DFT results

SiO2(101) (α-cristobalite, 4.9 single silanols/nm²), band of the bend of OH bonded to Si (the highest in wavenumber of 4 such; one mode per cell) at the reacting site after the step O-Ru(C5H5)* + HCOOH → O-Ru(O2CH)* + CpH (earlier: RuCp2 binds at O-H and loses Cp as CpH), slab model with a cell area of 1.6 nm² by r²SCAN+rVV10 (remark: not checked against measurements; the product may have lower forms) => infrared intensity (per cell, field normal to the surface) 5.3 km/mol